LAK ΔSCF on r2SCAN geometries run on amorphous In-Ga oxide (In:Ga = 2:1), O atom (of a hydroxyl; neighbours In at 2.20 Å (which has 6 O), In at 2.20 Å (7 O), In at 2.48 Å (6 O); H at 0.989 Å; 0.99 Å from the defect) at interstitial H (charge +1; as a hydroxyl; nearest metals In at 2.5 Å, In at 2.6 Å, Ga at 2.6 Å, In at 3.0 Å and In at 3.3 Å) (remark: a learned potential made the glass; without the cell's charged background, about 0.2 eV higher per unit of positive charge) finished: O 1s core-level binding energy shift relative to the O average in the defect-free film = 1.43 eV